* C DB (three Si back bonds) with the DB atom replaced by B near the interface of SiO2 on the (0001) and (000-1) faces of 4H-SiC, d = 1.0 Å into 4H-SiC, interface 2: SiO2/C-face 4H-SiC(000-1): HISS (remark: one site in one model; one charge is only metastable; the same calculation in HSE06 missed its lab check) E(-1/-2) − E_V in terms of the 4H-SiC valence band edge 4.30 eV